First-principles data

- FeZr6Te2 in P-62m: PBE DOS near EF (about ±0.2 eV) 0.848 states/eV per atom
- NiMoSi in F-43m: PBE magnetic moment per atom 0.49 μB/atom
- chalcopyrite MgSiN2: PBEsol a-axis length 4.609 angstrom, lattice parameter c 7.994 angstrom, D_calc 3.146 g cm⁻³, mean NN distance 1.840 angstrom, smallest first-neighbour distance of magnesium 2.096 angstrom, maximum first-shell bond length around magnesium 2.096 angstrom [experiment: MgSiN2 (Pna21): density 3.12 g/cm³ (X-ray density, X-ray powder diffraction)]
- CuBaTeF in P4/nmm: PET-MAD-S 1.6 (machine-learned potential) (remark: without LO-TO splitting) ω_max(Γ) 242 1/cm
- Al2Zn2CdO6 in R3m: HSE06 calculated energy gap 2.19 eV
- PtPdSe4 in P21/c, +1% biaxial strain in the (001) plane: HSE06 calculated minimum vertical band gap 1.343 eV
- SnCdO2 in P4mm: rev-vdW-DF2 hole effective mass (harmonic mean over directions) 0.725 m₀
- GeBi3SbTe7 in P3m1, -2.25% (0001) biaxial strain, out-of-plane dimension fixed: rVV10 calculated minimum vertical band gap 0.347 eV